Simulation summary

## alpha-TiNBr in Pmmn
r2SCAN + SOC results
remark: The undoped crystal's own electrons and holes change the coefficient by 10 μV/K or more up to 10¹⁸ per cm³ at 900 K, and the second set's often at heavier doping and lower temperature too. Those values hang on the gap, and on giving electrons and holes the same relaxation time. r2SCAN usually makes a gap too narrow. HSE06 gives these bands a gap of 1.61 eV
undoped a-axis Seebeck coefficient at 600 K: 29 μV K⁻¹
undoped a-axis Seebeck coefficient at 900 K: 33 μV K⁻¹
thermopower S (undoped, b direction, 600 K): 48 μV K⁻¹
thermopower S (undoped, b direction, 900 K): 38 μV K⁻¹
thermopower S (undoped, c direction, 600 K): 1154 μV K⁻¹
thermopower S (undoped, c direction, 900 K): 856 μV K⁻¹

## Mg2Sn2AsP3 in C2
r2SCAN+rVV10 and r2SCAN results
remark: signs depend on the cell's orientation
piezoelectric stress coefficient e34: 0.09 C/m²
piezoelectric stress coefficient e36: 0.07 C/m²

## hafnon (hafnium silicate), holes in the valence band
r2SCAN + SOC results
highest power factor normalised by the relaxation time at 300 K: 9.3 ×10¹⁰ W/(m K² s)
highest power factor normalised by the relaxation time at 600 K: 33 ×10¹⁰ W/(m K² s)
highest power factor normalised by the relaxation time at 900 K: 54 ×10¹⁰ W/(m K² s)

## Li4Sr3Si2N6 in C2/m
r2SCAN meta-GGA results
wavenumber ν̃ of the most intense IR line: 813 cm^-1
intensity of the strongest IR band: 2561 km/mol
total IR intensity: 12957 km/mol
maximum polar LO phonon wavenumber: 913 cm^-1

## In₂ZnSe₂S₂ in #1, evaluated at temperature T = 300 K
r2SCAN+rVV10 results
a-axis κ_ph within one 100 nm crystallite: 2.8 W/(m K)
b-axis lattice thermal conductivity of a single 100 nm grain: 3.1 W/(m K)
κ_L ∥ c (within one 100 nm grain): 3.4 W/(m K)

## Cd₅HgO₆ in #12
r2SCAN + SOC results
remark: The undoped crystal's own electrons and holes change the coefficient by 10 μV/K or more up to 10²¹ per cm³ at 300 K, up to 10²¹ at 600 K and up to 10²¹ at 900 K, and the second set's often at heavier doping and lower temperature too. Those values hang on the overlap, and on giving electrons and holes the same relaxation time. r2SCAN can close a real gap
undoped conductivity-to-relaxation-time ratio in the third most conductive principal direction at 300 K: 12 ×10¹⁸ per Ω m s
undoped conductivity-to-relaxation-time ratio in the third most conductive principal direction at 600 K: 18 ×10¹⁸ per Ω m s
undoped conductivity-to-relaxation-time ratio in the third most conductive principal direction at 900 K: 23 ×10¹⁸ per Ω m s

## AlCaLiN₂ in #14
r2SCAN meta-GGA results
phonon contribution to the Helmholtz free energy (T = 50 K): 78 meV/atom
phonon contribution to the Helmholtz free energy (T = 100 K): 77 meV/atom
phonon contribution to the Helmholtz free energy (T = 200 K): 72 meV/atom
phonon contribution to the Helmholtz free energy (T = 298 K): 61 meV/atom
phonon contribution to the Helmholtz free energy (T = 600 K): -8 meV/atom
phonon contribution to the Helmholtz free energy (T = 1000 K): -153 meV/atom

## Li2PtH6 in Fm-3m
r2SCAN meta-GGA results
phonon cut-off frequency ν_max: 2213 cm^-1
arithmetic mean of the phonon frequencies: 819 cm^-1
first-moment Debye temperature: 1571 K
maximum phonon gap: 926 cm^-1
E_ZPE: 152.3 meV/atom
specific heat c_v at 298 K: 0.533 J/g·K